DFT-r2SCAN predicts that gittinsite (ZrCaSi2O7) has a max. longitudinal piezo coefficient e of 0.75 C/m2, a maximum d_33 over all directions of 5.3 pC/N, a maximum shear piezoelectric charge constant of 12.0 pC/N, an unsigned hydrostatic piezo coefficient d_h of 0.9 pC/N, a longitudinal piezoelectric g constant maximised over direction of 52.4 mV m/N and a square of the maximum thickness-mode electromechanical coupling factor of 2.6 %.

DFT-r2SCAN gives CuYS2 [No. 19] a max. longitudinal piezo coefficient e of 0.10 C/m2, a maximum d_33 over all directions of 1.2 pC/N, a maximum shear piezoelectric charge constant of 7.1 pC/N, an unsigned hydrostatic piezo coefficient d_h of 0.0 pC/N, a longitudinal piezoelectric g constant maximised over direction of 8.3 mV m/N and a square of the maximum thickness-mode electromechanical coupling factor of 0.0 %.

DFT-r2SCAN gives Au3Tm3Sb4 [No. 220] a max. longitudinal piezo coefficient e of 1.21 C/m2, a maximum d_33 over all directions of 13.9 pC/N, a maximum shear piezoelectric charge constant of 24.0 pC/N, an unsigned hydrostatic piezo coefficient d_h of 0.0 pC/N, a longitudinal piezoelectric g constant maximised over direction of 45.3 mV m/N and a square of the maximum thickness-mode electromechanical coupling factor of 3.4 %.

r2SCAN+rVV10 and r2SCAN gives InTe [P-6m2] a max. longitudinal piezo coefficient e of 0.01 C/m2, a maximum d_33 over all directions of 0.2 pC/N, a maximum shear piezoelectric charge constant of 0.5 pC/N, an unsigned hydrostatic piezo coefficient d_h of 0.0 pC/N, a longitudinal piezoelectric g constant maximised over direction of 2.4 mV m/N and a square of the maximum thickness-mode electromechanical coupling factor of 0.0 %.

r2SCAN+rVV10 and r2SCAN gives Be4CdTe5 [No. 119] a max. longitudinal piezo coefficient e of 0.10 C/m2, a maximum d_33 over all directions of 1.3 pC/N, a maximum shear piezoelectric charge constant of 3.1 pC/N, an unsigned hydrostatic piezo coefficient d_h of 0.0 pC/N, a longitudinal piezoelectric g constant maximised over direction of 15.8 mV m/N and a square of the maximum thickness-mode electromechanical coupling factor of 0.1 %.

DFT-r2SCAN gives BaCu2SnS4 [P3121] a max. longitudinal piezo coefficient e of 0.14 C/m2, a maximum d_33 over all directions of 2.4 pC/N, a maximum shear piezoelectric charge constant of 4.9 pC/N, an unsigned hydrostatic piezo coefficient d_h of 0.0 pC/N, a longitudinal piezoelectric g constant maximised over direction of 22.8 mV m/N and a square of the maximum thickness-mode electromechanical coupling factor of 0.2 %.

DFT-r2SCAN gives Ag2Sr2TeSF2 [No. 99] a max. longitudinal piezo coefficient e of 0.06 C/m2, a maximum d_33 over all directions of 0.9 pC/N, a maximum shear piezoelectric charge constant of 1.6 pC/N, an unsigned hydrostatic piezo coefficient d_h of 0.5 pC/N, a longitudinal piezoelectric g constant maximised over direction of 7.6 mV m/N and a square of the maximum thickness-mode electromechanical coupling factor of 0.0 %.

DFT-r2SCAN predicts that LiBa4CuO10C2 [No. 121] has a max. longitudinal piezo coefficient e of 0.37 C/m2, a maximum d_33 over all directions of 6.1 pC/N, a maximum shear piezoelectric charge constant of 14.2 pC/N, an unsigned hydrostatic piezo coefficient d_h of 0.0 pC/N, a longitudinal piezoelectric g constant maximised over direction of 37.8 mV m/N and a square of the maximum thickness-mode electromechanical coupling factor of 0.7 %.

DFT-r2SCAN gives half-Heusler CoTiAs a max. longitudinal piezo coefficient e of 0.77 C/m2, a maximum d_33 over all directions of 3.7 pC/N, a maximum shear piezoelectric charge constant of 6.5 pC/N, an unsigned hydrostatic piezo coefficient d_h of 0.0 pC/N, a longitudinal piezoelectric g constant maximised over direction of 14.8 mV m/N and a square of the maximum thickness-mode electromechanical coupling factor of 0.7 %.

r2SCAN+rVV10 and r2SCAN gives MoTeSe [R3m] a max. longitudinal piezo coefficient e of 0.60 C/m2, a maximum d_33 over all directions of 5.6 pC/N, a maximum shear piezoelectric charge constant of 10.9 pC/N, an unsigned hydrostatic piezo coefficient d_h of 5.2 pC/N, a longitudinal piezoelectric g constant maximised over direction of 77.3 mV m/N and a square of the maximum thickness-mode electromechanical coupling factor of 1.8 %.

r2SCAN+rVV10 and r2SCAN gives Ba2SiSe5 [No. 8] a max. longitudinal piezo coefficient e of 0.93 C/m2, a maximum d_33 over all directions of 24.3 pC/N, an unsigned hydrostatic piezo coefficient d_h of 8.6 pC/N, a longitudinal piezoelectric g constant maximised over direction of 175 mV m/N, a square of the maximum thickness-mode electromechanical coupling factor of 10.7 % and a max. e31,f (clamped film) of 0.75 C/m2.